We ran HSE06 on an adatom of Ni on free-standing monolayer 1T-HfS2 (remark: such values missed their lab check) and found that its charge-state transition level (+/2+) referenced to the VBM is 0.13 eV, its charge-state transition level (+/2+) under the CBM is 2.05 eV, its position of the +2/+1 defect transition level relative to E_vac is -6.92 eV, its charge-state transition level (0/+) referenced to the VBM is 1.34 eV, its charge-state transition level (0/+) under the CBM is 0.85 eV and its position of the +1/0 defect transition level relative to E_vac is -5.72 eV.
We ran HSE06 on Cr in an interstitial position in hexagonal BN (remark: a lower state may be missing; less sure for a partly filled d or f shell; the host's gap may be too narrow; this method missed its lab check) and found that its charge-state transition level (+/2+) referenced to the VBM is 1.49 eV, its charge-state transition level (+/2+) under the CBM is 4.03 eV, its charge-state transition level (0/+) referenced to the VBM is 3.87 eV, its charge-state transition level (0/+) under the CBM is 1.64 eV, its charge-state transition level (-/0) referenced to the VBM is 5.39 eV and its charge-state transition level (-/0) under the CBM is 0.12 eV.
We ran rev-vdW-DF2 on interstitial C inside the layer in free-standing monolayer 2H-MoTe2 (remark: such values missed their lab check) and found that its charge-state transition level (+/2+) referenced to the VBM is -0.27 eV, its charge-state transition level (+/2+) under the CBM is 1.37 eV, its position of the +2/+1 defect transition level relative to E_vac is -5.35 eV, its charge-state transition level (0/+) referenced to the VBM is 0.03 eV, its charge-state transition level (0/+) under the CBM is 1.08 eV and its position of the +1/0 defect transition level relative to E_vac is -5.05 eV.
When Cu on C's site in 4H-SiC (space group P63mc) (on the 2a site with 4 Si neighbours at a mean 1.89 Å) is calculated with HSE06 (remark: less sure for a partly filled d or f shell; the host's gap may be too narrow; this method missed its lab check), the charge-state transition level (0/+) referenced to the VBM is 1.80 eV, the charge-state transition level (0/+) under the CBM is 1.34 eV, the charge-state transition level (-/0) referenced to the VBM is 2.53 eV and the charge-state transition level (-/0) under the CBM is 0.61 eV.
When an additional Bi atom in organosilicate glass (SiCOH) with a 25% fraction of CH2 bridging groups (lowest-energy site per supercell, averaged over supercells) is calculated with PBEsol on r²SCAN geometries (remark: not checked against measurements; the glass is a bond-switching model), the charge-state transition level (+/2+) referenced to the VBM is 0.40 eV, the charge-state transition level (0/+) referenced to the VBM is 2.10 eV and the charge-state transition level (-/0) referenced to the VBM is 3.54 eV.
When N on O's site next to a vacancy of Zn in wurtzite ZnO (space group P63mc) (in its lowest form at each charge) is calculated with r2SCAN (remark: not checked against measurements), the charge-state transition level (2-/+) referenced to the VBM is 0.81 eV, the pressure coefficient of the (+1/-2) charge transition level with respect to the valence band edge is -24 meV/GPa and the d[E_C − ε(+1/-2)]/dP is 35 meV/GPa.
When B on the Ge site in Ge4Se3S (space group P-1) (ordered compound, not a random alloy, Wyckoff site 2i, 3 × Se at d_avg = 2.55 Å) is calculated with DD-RSH-CAM (remark: this method missed its lab check), the charge-state transition level (-/+) referenced to the VBM is 1.05 eV and the charge-state transition level (-/+) under the CBM is 0.38 eV.
When In-site P in free-standing InSe single layer is calculated with dielectric-dependent range-separated hybrid r²SCAN (remark: a charge is only barely stable; such values missed their lab check), the charge-state transition level (2-/-) referenced to the VBM is 3.09 eV, the charge-state transition level (2-/-) under the CBM is 0.09 eV and the position of the -1/-2 defect transition level relative to E_vac is -3.85 eV.
When Pt in an interstitial position in ZrO2 (space group Pca2_1) is calculated with r²SCAN with HSE06 band edges (remark: a lower state may be missing; spin-orbit coupling matters here, and is left out; less sure for a partly filled d or f shell; an unsure finite-size correction; the host's gap may be too narrow), the charge-state transition level (2+/4+) referenced to the VBM is 1.68 eV and the charge-state transition level (2+/4+) under the CBM is 3.82 eV.
When interstitial H next to interstitial N in monoclinic HfO2 (space group P21/c) (in its lowest form at each charge) is calculated with r2SCAN (remark: the pair may not be bound; not checked against measurements), the charge-state transition level (2+/3+) referenced to the VBM is 1.08 eV, the pressure coefficient of the (+3/+2) charge transition level with respect to the valence band edge is -12 meV/GPa and the d[E_C − ε(+3/+2)]/dP is 18 meV/GPa.
When an extra Ru atom in hydrogenated amorphous silicon nitride (SiN:H) with 20% H (mean over cells' lowest sites) is calculated with HSE06 on r²SCAN geometries (remark: not checked against measurements; the glass is a bond-switching model; charge or spin leaves the guest in some cells; an electronic state is unsure; the guest binds to a flaw of the glass in some cells; this method may prefer other sites; inside a band), the charge-state transition level (3+/4+) referenced to the VBM is -0.28 eV.
When C on the Ta site in orthorhombic Ta3N5 (Wyckoff position 8f, coordinated by 6 N at 2.09 Å on average) is calculated with HSE06 (remark: not checked against measurements), the charge-state transition level (-/3+) referenced to the VBM is 1.01 eV and the charge-state transition level (-/3+) under the CBM is 1.26 eV.
We ran r²SCAN+rVV10+SOC on In adatom on freestanding monolayer 1T-SnS2 (remark: such values missed their lab check) and found that its charge-state transition level (+/2+) referenced to the VBM is -0.63 eV, its charge-state transition level (+/2+) under the CBM is 2.59 eV and its position of the +2/+1 defect transition level relative to E_vac is -7.74 eV.
When vanadium on the Ga site in InGaZnO4 (space group P2/m) (cations ordered, energetically most favourable configuration at each charge) is calculated with HSE06 (remark: not checked against measurements), the charge-state transition level (+/2+) referenced to the VBM is 1.54 eV, the pressure coefficient of the (+2/+1) charge transition level with respect to the valence band edge is -22 meV/GPa and the d[E_C − ε(+2/+1)]/dP is 45 meV/GPa.
We ran DD-RSH-CAM on Cu on the Cd site in wurtzite CdSe (remark: spin-orbit coupling matters here, and is left out; less sure for a partly filled d or f shell; this method missed its lab check) and found that its charge-state transition level (-/0) referenced to the VBM is 1.67 eV and its charge-state transition level (-/0) under the CBM is 0.44 eV. When CdSe (P63mc) is measured, the defect level above the valence band is 0.64 eV (for Cu, acceptor, on Cd site).
When Ba on the Si site in α-Si3N4 (at the 6c position, 4 × N at ⟨d⟩ = 1.74 Å) is calculated with r²SCAN with HSE06 band edges + a polaron self-interaction correction (remark: a charge may not be stable; the host's gap may be too narrow), the charge-state transition level (2-/-) referenced to the VBM is 3.19 eV and the charge-state transition level (2-/-) under the CBM is 2.95 eV.
When Pt on the Si site in GeSi3 (space group P-4m2) (ordered alloy, 4-fold Si-coordinated 1c site, mean host bond length 2.36 Å) is calculated with DD-RSH-CAM (remark: spin-orbit coupling matters here, and is left out; less sure for a partly filled d or f shell; this method missed its lab check), the charge-state transition level (0/+) referenced to the VBM is 0.22 eV, the charge-state transition level (0/+) under the CBM is 0.68 eV, the charge-state transition level (-/0) referenced to the VBM is 0.69 eV and the charge-state transition level (-/0) under the CBM is 0.21 eV.
We ran HSE06 on C on the Mo site in molybdenite (MoS2) (space group P6_3/mmc) (remark: a charge may not be stable) and found that its charge-state transition level (2-/-) referenced to the VBM is 1.18 eV and its charge-state transition level (2-/-) under the CBM is 0.27 eV.
We ran r2SCAN on Mn on the La site in A-La2O3 (most stable geometry for each charge state) (remark: not checked against measurements) and found that its charge-state transition level (-/0) referenced to the VBM is 1.92 eV, its pressure coefficient of the (0/-1) charge transition level with respect to the valence band edge is 15 meV/GPa and its d[E_C − ε(0/-1)]/dP is -13 meV/GPa.
We ran r2SCAN on interstitial O in amorphous In-Ga oxide (In:Ga = 1:1) (at a site where it rests at charge 0 as a peroxide ion, with O bonded to Ga at 1.97 Å, In at 2.23 Å, In at 2.53 Å, and O bonded to Ga at 1.85 Å, In at 2.34 Å) (remark: a learned potential made the glass; not checked against measurements, and a related check on crystals missed; one site in one model) and found that its charge-state transition level (2-/0) referenced to the VBM is 0.48 eV.
When a single Ge atom inserted into an organosilicate glass network (SiCOH) with a 2:3 ratio of methyl groups to Si atoms (lowest-energy site per supercell, averaged over supercells) is calculated with r2SCAN (remark: not checked against measurements; the glass is a bond-switching model), the charge-state transition level (+/2+) referenced to the VBM is 1.68 eV and the charge-state transition level (0/+) referenced to the VBM is 1.72 eV.
We ran DD-RSH-CAM on Zr on the Al site in Al7BN8 (space group Cm) (ordered-alloy cell, site 4b, N coordination number 4, mean interatomic distance to these N atoms 1.90 Å) (remark: less sure for a partly filled d or f shell; this method missed its lab check) and found that its charge-state transition level (0/+) referenced to the VBM is 4.24 eV, its charge-state transition level (0/+) under the CBM is 1.67 eV, its charge-state transition level (-/0) referenced to the VBM is 4.71 eV and its charge-state transition level (-/0) under the CBM is 1.21 eV.
We ran rev-vdW-DF2 on substitutional Au on the Mo site in freestanding 2H-MoSe2 monolayer (remark: such values missed their lab check) and found that its charge-state transition level (+/2+) referenced to the VBM is -0.60 eV, its charge-state transition level (+/2+) under the CBM is 2.09 eV, its position of the +2/+1 defect transition level relative to E_vac is -6.13 eV, its charge-state transition level (0/+) referenced to the VBM is 0.30 eV, its charge-state transition level (0/+) under the CBM is 1.20 eV and its position of the +1/0 defect transition level relative to E_vac is -5.24 eV.
When a defect pair of N on the O site and Al on the Ti site in anatase TiO2 (most stable geometry for each charge state) is calculated with r2SCAN (remark: not checked against measurements), the charge-state transition level (+/4+) referenced to the VBM is 1.48 eV, the pressure coefficient of the (+4/+1) charge transition level with respect to the valence band edge is -16 meV/GPa and the d[E_C − ε(+4/+1)]/dP is 12 meV/GPa.
When interstitial O in amorphous In-Zn oxide (In:Zn = 1:1) (at a site where it rests at charge 0 as a peroxide ion, with O bonded to Zn at 2.01 Å, Zn at 2.09 Å, In at 2.22 Å, and O bonded to In at 2.15 Å, In at 2.46 Å) is calculated with r2SCAN (remark: a learned potential made the glass; not checked against measurements, and a related check on crystals missed; one site in one model), the charge-state transition level (2-/0) referenced to the VBM is 0.25 eV.
We ran r²SCAN with HSE06 band edges on C on the Cd site in zincblende CdS (space group F-43m) and found that its charge-state transition level (+/2+) referenced to the VBM is 1.04 eV, its charge-state transition level (+/2+) under the CBM is 1.07 eV, its charge-state transition level (0/+) referenced to the VBM is 1.65 eV and its charge-state transition level (0/+) under the CBM is 0.46 eV.
We ran G₀W₀@r²SCAN + r²SCAN relaxation energies on B on N's site in GaAl7N8 (space group Cm) (an ordered alloy, on the 4b site with 3 Al + 1 Ga neighbours at a mean 1.90 Å) (remark: the host's gap may be too narrow; not converged with the cell's size; not checked against measurements) and found that its charge-state transition level (2-/-) referenced to the VBM is 4.01 eV.
We ran DD-RSH-CAM + a hydrogenic model with r²SCAN's band mass on Mg in an interstitial position in InSb-I (remark: an unsure finite-size correction; a lower state may be missing; spin-orbit coupling matters here, and is left out; this method missed its lab check) and found that its charge-state transition level (+/2+) referenced to the VBM is 0.44 eV, its charge-state transition level (+/2+) under the CBM is 0.00 eV, its charge-state transition level (0/+) referenced to the VBM is 0.44 eV and its charge-state transition level (0/+) under the CBM is 0.00 eV.
We ran G₀W₀@r²SCAN + r²SCAN relaxation energies on As on the Dy site in C-type Dy2O3 (Wyckoff 8a site, 6-fold coordinated by O, mean neighbour distance 2.28 Å) (remark: the host's gap may be too narrow; not converged with the cell's size; not checked against measurements; 4f levels left out) and found that its charge-state transition level (0/2+) referenced to the VBM is 2.59 eV.
When a defect pair of a vacancy on the Al sublattice and Mg on the Al site in 2H-AlN (most stable geometry for each charge state) is calculated with DD-r²SCAN (remark: the spin is unsure; the pair may not be bound; its two charges lie on unlike sites or axes; not checked against measurements), the charge-state transition level (2-/-) referenced to the VBM is 2.86 eV, the pressure coefficient of the (-1/-2) charge transition level with respect to the valence band edge is 2 meV/GPa and the d[E_C − ε(-1/-2)]/dP is 42 meV/GPa.
When Sn-site Cd in free-standing 1T-SnSe2 single layer is calculated with rev-vdW-DF2 (remark: a carrier spreads over the cell; such values missed their lab check), the charge-state transition level (+/2+) referenced to the VBM is -0.15 eV, the charge-state transition level (+/2+) under the CBM is 0.86 eV, the position of the +2/+1 defect transition level relative to E_vac is -6.32 eV, the charge-state transition level (0/+) referenced to the VBM is 0.45 eV, the charge-state transition level (0/+) under the CBM is 0.26 eV and the position of the +1/0 defect transition level relative to E_vac is -5.72 eV.
We ran r²SCAN+rVV10 on r²SCAN geometries on interstitially incorporated In in amorphous Al3O3N (lowest-energy site per supercell, averaged over supercells) (remark: not checked against measurements; a learned potential made the glass) and found that its charge-state transition level (+/3+) referenced to the VBM is 1.64 eV.